[PET-MAD, by classical dynamics] Ba2HfZrO6 [Fm-3m], element: O, temperature: 1200, vacancies: 2: activation energy for O diffusion with 2% O vacancies from MD with a universal potential = 0.77 eV
[PET-MAD, by classical dynamics] orthorhombic perovskite O3PbSr, element: O, temperature: 1200, vacancies: 2: activation energy for O diffusion with 2% O vacancies from MD with a universal potential = 0.56 eV